Simulation summary

* Cd3HgSSeTe2 (Cm): r2SCAN volume 31.1 Å³ per atom